Calculated properties

We ran MACE-MPA-0 (machine-learned potential) on Fe4NiCo3 (Im-3m, cubic) and found that its bulk modulus is 199 GPa.
Experimentally, Ni (Fm-3m) has a saturation moment per atom of 0.605 μB (0 K, absolute saturation). When Ni (Fm-3m, cubic) is calculated with AM05, the magnetic moment is 0.60 μB per atom.